Compound  Space group  System  Theory  Remark  Result
rhombohedral lithium niobate  #161  platinum at the niobium position (Pt_Nb)  r²SCAN  the spin is unsure  no. of unpaired electrons for defect charge -1 0.0; no. of unpaired electrons for defect charge -2 1; Pt local moment for q = +4 (PAW sphere) 0.23 μ_B; Pt local moment for q = +3 (PAW sphere) 0.61 μ_B; Pt local moment for q = +2 (PAW sphere) 0.81 μ_B; Pt local moment for q = +1 (PAW sphere) 0.62 μ_B
hafnon (hafnium silicate)  -  nitrogen interstitial (N_i)  r²SCAN  the spin is unsure; a lower state may be missing  no. of unpaired electrons for defect charge -3 0.0
molybdite (molybdenum trioxide)  -  aluminum interstitial (Al_i)  r2SCAN+rVV10  a lower state may be missing  no. of unpaired electrons for defect charge +3 0.0; no. of unpaired electrons for defect charge +2 1; no. of unpaired electrons for defect charge +1 0.0
orthorhombic tantalum(V) nitride  -  manganese at the tantalum position (Mn_Ta), on the 8f site with 6 N neighbours at a mean 2.09 Å  r²SCAN  a lower state may be missing  no. of unpaired electrons for defect charge -1 3; no. of unpaired electrons for defect charge -2 4; Mn local moment for q = -1 (PAW sphere) 2.91 μ_B; Mn local moment for q = -2 (PAW sphere) 3.58 μ_B